{"formula": "diamond-cubic Ge", "case": "Co interstitial defect, charge state +1, 2 unpaired electrons", "xc": "HSE", "on-site force constant of Co (in any direction) [eV/Å²]": 3.4}